Computed values

[r2SCAN+rVV10] adsorbed ZrCl₄ on Ge(111):H with every surface Ge site bearing one H, coverage 0.80 per nm², intact: shortest bond from adsorbate Zr to surface H = 2.38 Å, largest change in Zr-Cl bond length on adsorption = 0.017 Å